Simulation summary

## H2(ads) → 2 H(ads) on the Ir(211) surface with a preadsorbed hfac coverage of 2.2 nm⁻², 1.82 nm² cell, hfac: hexafluoroacetylacetonate
harmonic transition-state theory on optB88-vdW//rev-vdW-DF2 results
remark: the same calculation in rev-vdW-DF2 missed its lab check on clean surfaces' barriers; it may split as it lands; the saddle is mainly another motion than the bond's breaking
log10 of the forward rate constant in s⁻¹ (200 °C): 12.3
log10 of the forward rate constant in s⁻¹ (300 °C): 12.5
log10 of the forward rate constant in s⁻¹ (400 °C): 12.5

## reaction HfCl4* + SiCl3* → HfCl3* + SiCl4* on Si-terminated HfSi(210) (axes b < c < a)
harmonic transition-state theory on optB88-vdW//rev-vdW-DF2 results
remark: the same calculation in rev-vdW-DF2 missed its lab check on barriers; further bonds break past the saddle
log10 of the forward rate constant in s⁻¹ (200 °C, per site at unit coverages): -10.8
log10 of the forward rate constant in s⁻¹ (300 °C, per site at unit coverages): -6.4
log10 of the forward rate constant in s⁻¹ (400 °C, per site at unit coverages): -3.3
log10 of the backward rate constant in s⁻¹ (300 °C, per site at unit coverages): 13.1

## Al(CH3)ClI* → Al(CH3)Cl* + I* step on a θ-CuAl2(101) slab with mixed Al/Cu termination
harmonic transition-state theory on r2SCAN+rVV10//rev-vdW-DF2 results
remark: the same calculation in rev-vdW-DF2 missed its lab check on barriers
log10 of the forward rate constant in s⁻¹ (200 °C): 11.4
log10 of the forward rate constant in s⁻¹ (300 °C): 11.6
log10 of the forward rate constant in s⁻¹ (400 °C): 11.8
log10 of the backward rate constant in s⁻¹ (300 °C, per site at unit coverages): 10.1
log10 of the reaction probability per collision from the gas (300 °C): 0.0

## reaction Co(tmeda)Cl* → CoCl* + tmeda* on Co/Si-terminated CoSi(100), tmeda: tetramethylethylenediamine
harmonic transition-state theory on optB88-vdW//rev-vdW-DF2 results
remark: the same calculation in rev-vdW-DF2 missed its lab check on barriers
log10 of the forward rate constant in s⁻¹ (200 °C): 7.7
log10 of the forward rate constant in s⁻¹ (300 °C): 8.7
log10 of the forward rate constant in s⁻¹ (400 °C): 9.5
log10 of the backward rate constant in s⁻¹ (300 °C, per site at unit coverages): 8.8

## the reaction SiH3CH3* → SiH2CH3* + H* on Si-terminated PtSi(011) (axes b < a < c) precovered with 17.7 Pt per nm², 1.58 nm² cell
harmonic transition-state theory on r2SCAN+rVV10//rev-vdW-DF2 results
remark: the same calculation in rev-vdW-DF2 missed its lab check on clean surfaces' barriers; an adsorbed state may be short-lived; it may split as it lands; no saddle was found on the path
log10 of the forward rate constant in s⁻¹ (200 °C): 12.8
log10 of the forward rate constant in s⁻¹ (300 °C): 13.0
log10 of the forward rate constant in s⁻¹ (400 °C): 13.0

## transfer of an H atom from adsorbed Mo((CH3)3CN)2(N(CH3)2)2 to the Mo(321) surface, giving Mo((CH3)3CN)2(CH3NCH2)(N(CH3)2)* + H*, with 5.4 Al atoms per nm² already adsorbed, simulation cell of 1.67 nm² in the surface plane
harmonic transition-state theory on RPBE//rev-vdW-DF2 results
remark: may be too fast, as any rise to the separated fragments isn't counted; the reactant is unbound in this method, so this means little
log10 of the forward rate constant in s⁻¹ (200 °C): 9.6
log10 of the forward rate constant in s⁻¹ (300 °C): 10.3
log10 of the forward rate constant in s⁻¹ (400 °C): 10.8

## O atom transfer from adsorbed HCHO to the Al-terminated NiAl(100) surface, leaving CH2*
harmonic transition-state theory on r2SCAN+rVV10//rev-vdW-DF2 results
remark: the same calculation in rev-vdW-DF2 missed its lab check on barriers
log10 of the forward rate constant in s⁻¹ (200 °C): 5.6
log10 of the forward rate constant in s⁻¹ (300 °C): 7.0
log10 of the forward rate constant in s⁻¹ (400 °C): 8.0
log10 of the backward rate constant in s⁻¹ (300 °C, per site at unit coverages): -5.6
log10 of the reaction probability per collision from the gas (300 °C): 0.0

## elementary step SiCl3CH2CHCH2* → SiCl2CH2CHCH2* + Cl* at the Co/Si-terminated (110) surface of CoSi2
harmonic transition-state theory on RPBE//rev-vdW-DF2 results
log10 of the forward rate constant in s⁻¹ (200 °C): 4.8
log10 of the forward rate constant in s⁻¹ (300 °C): 6.1
log10 of the forward rate constant in s⁻¹ (400 °C): 7.0
log10 of the backward rate constant in s⁻¹ (300 °C, per site at unit coverages): 0.1
log10 of the reaction probability per collision from the gas (300 °C): -13.5

## reaction ScCp2Cl* → ScCp2* + Cl* on Al/Sc-terminated Al3Sc(111) precovered with 15.3 Al per nm², simulation cell of 2.03 nm² in the surface plane
harmonic transition-state theory on rev-vdW-DF2 results
remark: this method missed its lab check on clean surfaces' barriers; the surface itself rearranges; the layer rearranges into a higher form than its reference, and a lower one may exist; only an estimate, as no saddle converged; may be too fast, as any rise to the separated fragments isn't counted
log10 of the forward rate constant in s⁻¹ (200 °C): 4.8
log10 of the forward rate constant in s⁻¹ (300 °C): 6.2
log10 of the forward rate constant in s⁻¹ (400 °C): 7.1
log10 of the reaction probability per collision from the gas (300 °C): 0.0

## the reaction AlH(CH3)2* → Al(CH3)2* + H* on Al-terminated Al3Ta(110) precovered with 17.2 Al per nm², 1.4 nm² cell
harmonic transition-state theory on rev-vdW-DF2 results
remark: this method missed its lab check on clean surfaces' barriers
log10 of the forward rate constant in s⁻¹ (200 °C): 8.3
log10 of the forward rate constant in s⁻¹ (300 °C): 9.0
log10 of the forward rate constant in s⁻¹ (400 °C): 9.6
log10 of the backward rate constant in s⁻¹ (300 °C, per site at unit coverages): 9.6
log10 of the reaction probability per collision from the gas (300 °C): 0.0

## the reaction Si2Cl6* → SiCl2SiCl3* + Cl* on Ni/Si-terminated NiSi(111) precovered with 1.9 dmap per nm², 1.54 nm² cell, dmap: 1-dimethylamino-2-propoxide
harmonic transition-state theory on rev-vdW-DF2 results
remark: this method missed its lab check on clean surfaces' barriers; the layer has a lower arrangement that the search missed; the saddle is mainly another motion than the bond's breaking; may be too fast, as any rise to the separated fragments isn't counted
log10 of the forward rate constant in s⁻¹ (200 °C): 7.0
log10 of the forward rate constant in s⁻¹ (300 °C): 7.8
log10 of the forward rate constant in s⁻¹ (400 °C): 8.5
log10 of the reaction probability per collision from the gas (300 °C, if the layer doesn't block it): -4.7

## CH2NH2(a) → CH2(a) + NH2(a) at the Al-terminated Ni2Al3(10-11) surface
harmonic transition-state theory on RPBE//rev-vdW-DF2 results
log10 of the forward rate constant in s⁻¹ (200 °C): 1.0
log10 of the forward rate constant in s⁻¹ (300 °C): 3.4
log10 of the forward rate constant in s⁻¹ (400 °C): 5.0
log10 of the backward rate constant in s⁻¹ (300 °C, per site at unit coverages): -7.9

## conversion of adsorbed HCOOH to adsorbed COOH plus adsorbed hydrogen on Ru(0001) covered beforehand by 0.6 p-cymene per nm², 1.59 nm² cell, cymene: p-cymene
harmonic transition-state theory on r2SCAN+rVV10//rev-vdW-DF2 results
remark: the same calculation in rev-vdW-DF2 missed its lab check on clean surfaces' barriers
log10 of the forward rate constant in s⁻¹ (200 °C): 12.2
log10 of the forward rate constant in s⁻¹ (300 °C): 12.2
log10 of the forward rate constant in s⁻¹ (400 °C): 12.2
log10 of the backward rate constant in s⁻¹ (300 °C, per site at unit coverages): 3.2

## splitting of surface-bound CH3CH2OH into surface-bound CH3CHOH and H on the rhodium (111) surface already carrying 1.9 ethylcyclopentadienyl ligands per square nanometer, simulation cell of 1.57 nm² in the surface plane
harmonic transition-state theory on r2SCAN+rVV10//rev-vdW-DF2 results
remark: the same calculation in rev-vdW-DF2 missed its lab check on clean surfaces' barriers; the slab's lower magnetic state isn't used
log10 of the forward rate constant in s⁻¹ (200 °C): 7.0
log10 of the forward rate constant in s⁻¹ (300 °C): 7.9
log10 of the forward rate constant in s⁻¹ (400 °C): 8.6
log10 of the backward rate constant in s⁻¹ (300 °C, per site at unit coverages): 6.5

## the reaction IrF6* → IrF5* + F* on Si-terminated IrSi(011) (axes b < a < c) precovered with 3.8 N(CH3)2 per nm², 1.57 nm² cell
harmonic transition-state theory on optB88-vdW//rev-vdW-DF2 results
remark: the same calculation in rev-vdW-DF2 missed its lab check on clean surfaces' barriers; the layer rearranges into a higher form than its reference, and a lower one may exist; may be too fast, as any rise to the separated fragments isn't counted
log10 of the forward rate constant in s⁻¹ (200 °C): 7.9
log10 of the forward rate constant in s⁻¹ (300 °C): 8.7
log10 of the forward rate constant in s⁻¹ (400 °C): 9.2

## the reaction CH3CH(CH3)OH* → CH3CH(CH3)O* + H* on Pt(111)
harmonic transition-state theory on optB88-vdW//rev-vdW-DF2 results
remark: the same calculation in rev-vdW-DF2 missed its lab check on barriers
log10 of the forward rate constant in s⁻¹ (200 °C): 5.0
log10 of the forward rate constant in s⁻¹ (300 °C): 6.3
log10 of the forward rate constant in s⁻¹ (400 °C): 7.1
log10 of the backward rate constant in s⁻¹ (300 °C, per site at unit coverages): 9.7
log10 of the reaction probability per collision from the gas (300 °C): -3.5

## step Si2H6* + F* -> SiH3SiH2* + HF* on Si-terminated tetragonal MoSi2(112) at 14.5 F per nm² precoverage, simulation cell of 1.24 nm² in the surface plane
harmonic transition-state theory on rev-vdW-DF2 results
remark: this method missed its lab check on clean surfaces' barriers; the surface itself rearranges; the layer rearranges into a lower form than its reference; the layer has a lower arrangement that the search missed; the barrier may be too high, as the path starts above the reactants' lowest state; the layer rearranges into a higher form than its reference, and a lower one may exist; may include a further rebuilding of the surface
log10 of the forward rate constant in s⁻¹ (200 °C, per site at unit coverages): -16.8
log10 of the forward rate constant in s⁻¹ (300 °C, per site at unit coverages): -11.7
log10 of the forward rate constant in s⁻¹ (400 °C, per site at unit coverages): -8.1

## RuCl2(CO)3* → RuCl2(CO)2* + CO* on Si-precovered (14.4 nm⁻²) Ru/Si-terminated CsCl-type RuSi(110), simulation cell of 0.97 nm² in the surface plane
harmonic transition-state theory on RPBE//rev-vdW-DF2 results
remark: the surface itself rearranges; the barrier may be too high, as the path starts above the reactants' lowest state; only an estimate, as no saddle converged; may be too fast, as any rise to the separated fragments isn't counted
log10 of the forward rate constant in s⁻¹ (200 °C): -1.2
log10 of the forward rate constant in s⁻¹ (300 °C): 1.1
log10 of the forward rate constant in s⁻¹ (400 °C): 2.7

## decomposition of adsorbed Al(C2H5)3 to adsorbed Al(C2H5)2 and C2H5 over Al/Ir-terminated IrAl(110) with 15.6 preadsorbed iridium atoms per square nanometer, simulation cell of 1.02 nm² in the surface plane
harmonic transition-state theory on optB88-vdW//rev-vdW-DF2 results
remark: the same calculation in rev-vdW-DF2 missed its lab check on clean surfaces' barriers; a bond is so stretched that an adsorbate may be little more than its pieces; an adsorbed state may be short-lived; it may split as it lands; no saddle, as the path falls straight to the products; may be too fast, as any rise to the separated fragments isn't counted
log10 of the forward rate constant in s⁻¹ (200 °C): 11.0
log10 of the forward rate constant in s⁻¹ (300 °C): 11.1
log10 of the forward rate constant in s⁻¹ (400 °C): 11.2

## Al–N(CH3)2 bond cleavage in Al(N(CH3)2)I* to AlI* + N(CH3)2* on the Al-terminated (110) surface of D023-ZrAl3
harmonic transition-state theory on RPBE//rev-vdW-DF2 results
log10 of the forward rate constant in s⁻¹ (200 °C): 5.2
log10 of the forward rate constant in s⁻¹ (300 °C): 6.6
log10 of the forward rate constant in s⁻¹ (400 °C): 7.7
log10 of the backward rate constant in s⁻¹ (300 °C, per site at unit coverages): 7.0

## elementary step PH3* → PH2* + H* at the Al/Ru-terminated (110) surface of RuAl
harmonic transition-state theory on RPBE//rev-vdW-DF2 results
remark: the saddle is mainly another motion than the bond's breaking
log10 of the forward rate constant in s⁻¹ (200 °C): 10.7
log10 of the forward rate constant in s⁻¹ (300 °C): 10.9
log10 of the forward rate constant in s⁻¹ (400 °C): 11.0
log10 of the backward rate constant in s⁻¹ (300 °C, per site at unit coverages): 3.8
log10 of the reaction probability per collision from the gas (300 °C): 0.0

## reaction Ta(NH3)Cp(CO)2* → TaCp(CO)2* + NH3* on N-terminated ε-TaN(10-11)
harmonic transition-state theory on RPBE//rev-vdW-DF2 results
remark: a bond is so stretched that an adsorbate may be little more than its pieces; a pose with a barely broken bond is lower; further bonds break past the saddle
log10 of the forward rate constant in s⁻¹ (200 °C): 8.8
log10 of the forward rate constant in s⁻¹ (300 °C): 9.6
log10 of the forward rate constant in s⁻¹ (400 °C): 10.2

## reaction Al(acac)Cl2* → AlCl2* + acac* on Al/Cu-terminated η2-CuAl(001) (axes b < c < a), acac: acetylacetonate
harmonic transition-state theory on rev-vdW-DF2 results
remark: this method missed its lab check on barriers; the saddle has no imaginary mode on a rigid slab; the barrier may be too low, as DFT didn't follow the whole path
log10 of the forward rate constant in s⁻¹ (200 °C): -2.6
log10 of the forward rate constant in s⁻¹ (300 °C): 0.2
log10 of the forward rate constant in s⁻¹ (400 °C): 2.2
log10 of the backward rate constant in s⁻¹ (300 °C, per site at unit coverages): 6.1
log10 of the reaction probability per collision from the gas (300 °C): 0.0

## Ta(CH3)3Cl2(ads) → Ta(CH2)(CH3)2Cl2(ads) + H(ads) on TaSi2(10-12) (Si termination, Cl precoverage 7.9 nm⁻²), simulation cell of 1.53 nm² in the surface plane
harmonic transition-state theory on r2SCAN+rVV10//rev-vdW-DF2 results
remark: the same calculation in rev-vdW-DF2 missed its lab check on clean surfaces' barriers; the surface itself rearranges; the layer rearranges into a lower form than its reference; counts from the reactant's rearranged layer; the top may be too high, as its layer is in a higher form than the reactant's; may include a further rebuilding of the surface; may be too fast, as any rise to the separated fragments isn't counted
log10 of the forward rate constant in s⁻¹ (200 °C): -12.8
log10 of the forward rate constant in s⁻¹ (300 °C): -8.6
log10 of the forward rate constant in s⁻¹ (400 °C): -5.6